{"compound": "LiTm2PS2", "space_group": "P-3m1", "system": "(01-12) surface, against: TiO2", "method": "band alignment in G0W0 (on r2SCAN's bands)", "remark": "4f levels left out", "CBO with respect to rutile TiO2 (G0W0) [eV]": 1.06, "G0W0 hole injection barrier from rutile TiO2 [eV]": -2.82, "G₀W₀ limiting barrier height for carriers from rutile TiO2 [eV]": -2.82}